Benchmark for orthorhombic Ni9S8

### Density
| source | value | notes |
|---|---|---|
| r²SCAN | 5.48 g/cm³ | calculated |
| experiment | 5.273 g/cm³ | godlevskite, calculated from X-ray cell |